Q: What does PBEsol give for Sc2Mn2CSi2 (space group C2/m) (moments aligned ferromagnetically)?
A: The net magnetic moment is 0.23 μB per atom.